| formula | symmetry | system | functional | remark | result |
|---|---|---|---|---|---|
| monoclinic MoCrO5S | Pm | -1.5% (001) biaxial strain | PBE+D3(BJ) | - | strain energy 1.963 meV/atom; average in-plane normal stress (+ tensile, − compressive) -1.232 GPa |
| monoclinic YSc2N3 | C2/m | +3% biaxial (100) strain at constant perpendicular cell length | PET-OMat-S+D3(BJ) (machine-learned potential) | - | strain energy 30.23 meV/atom; average in-plane normal stress (+ tensile, − compressive) 12.36 GPa |
| Nb3TaO8 | C222 | +1% biaxial strain in the (100) plane | PBEsol | - | strain energy 1.641 meV/atom; average in-plane normal stress (+ tensile, − compressive) 2.505 GPa |
| tetragonal Sr3Zr3In2N2 | P-4m2 | +2.4% (001) biaxial strain | PET-OMat-S (machine-learned potential) | - | strain energy 10.34 meV/atom; average in-plane normal stress (+ tensile, − compressive) 2.890 GPa |
| trigonal Si3CGe2 | P3m1 | +1% (0001) biaxial strain | MACE-MPA-0 (machine-learned potential) | - | strain energy 1.392 meV/atom; average in-plane normal stress (+ tensile, − compressive) 1.248 GPa |
| monoclinic ordered Si0.5Ge0.5 | Cm | +2% (001) biaxial strain | GFN1-xTB (tight binding) | - | strain energy 8.544 meV/atom; average in-plane normal stress (+ tensile, − compressive) 2.861 GPa |
| rhombohedral GeSi2N4 | R3m | +3.6% biaxial (11-20) strain at constant perpendicular cell length | LDA | doubtful | strain energy 48.45 meV/atom |
| TiTaSiGe | Cm | +1.8% shear strain between [001] and [010] | PET-OMAD-S (machine-learned potential) | - | strain energy 0.826 meV/atom; tangential stress 0.930 GPa |